First-principles data

NiIrCu<sub>6</sub> [P4/mmm], +2% biaxial strain in (001), no Poisson relaxation / GGA-PBEsol / N(E) within ~0.2 eV of E<sub>F</sub>: 0.754 states/eV per atom / strain-induced change in total energy: 10.46 meV per atom / ⟨σ<sub>∥</sub>⟩ (tension positive): 7.288 GPa
ZrSiSe<sub>4</sub> [I4<sub>1</sub>/a] / SevenNet-l3i5 (machine-learned potential) / average volume per atom: 23 Å³/atom
Ag<sub>2</sub>Au<sub>2</sub>Sn [P3m1] / MS0 / theoretical band gap E<sub>g</sub>: 0.0 eV
Ba2HFBr2 [P-4m2] / PET-MAD-S 1.6 (machine-learned potential) / bulk modulus B<sub>0</sub>: 36 GPa
Fe3Ni [Immm], on the lattice of Fe3Pt / PBEsol+DMFT / highest long-lived on-site d-electron moment in the paramagnetic (PM) phase: 2.364 μ_B / largest instantaneous d-shell magnetic moment: 2.661 μ_B
B<sub>2</sub>NP, two-dimensional (2D) nanosheet / r²SCAN / nearest-neighbor distance averaged over all atoms: 1.566 Å / height difference Δz between the highest and lowest atoms: 1.890 Å / lattice parameter along the a axis: 4.894 Å / b: 5.135 Å / ⟨d⟩ from the P site to its 3 NNs: 1.886 Å
MgZrN<sub>2</sub> [P3m1] / HSE / bulk modulus B<sub>0</sub>: 181 GPa
NiSi (nickel monosilicide) [Pmmn] / PBEsol+DMFT / highest long-lived on-site d-electron moment in the paramagnetic (PM) phase: 0.007 μ_B / largest instantaneous d-shell magnetic moment: 0.968 μ_B / mass enhancement m*/m: 1.113
BaPbSn2O6 [Amm2], -1% biaxial strain in the (001) plane / GGA-PBEsol / average volume per atom: 14 Å³/atom
Sb<sub>2</sub>AsS<sub>2</sub> [C2/m] / HSE06+D3 / smallest first-neighbour distance of sulfur: 2.426 Å / first-shell S bond distance (max.): 2.694 Å
cubic antiperovskite Ca<sub>3</sub>SnO, +1.5% [111] uniaxial strain / DFT-LDA / strain-induced change in total energy: 1.833 meV per atom / tension-positive uniaxial stress: 1.970 GPa
Mg2Pb3S3Se2 [Imm2], at 6 GPa / r²SCAN / average volume per atom: 22 Å³/atom
AuCuFe<sub>2</sub>O<sub>4</sub> [P-6m2], +2.4% biaxial strain in (0001), no Poisson relaxation / PET-OMat-S (machine-learned potential) / strain-induced change in total energy: 11.30 meV per atom / ⟨σ<sub>∥</sub>⟩ (tension positive): 5.769 GPa
PtNiAg2Al6 [Amm2] / BEEF-vdW (remark: doubtful: it includes the strain energy of another functional's geometry) / E<sub>form</sub>: -0.2 eV/atom
CoAg [R-3m], under biaxial strain of +1.6% in the (0001) plane / r²SCAN / average volume per atom: 15 Å³/atom
TaIr<sub>2</sub> [Cmcm] / GGA-PBEsol / E<sub>form</sub>: -0.6 eV/atom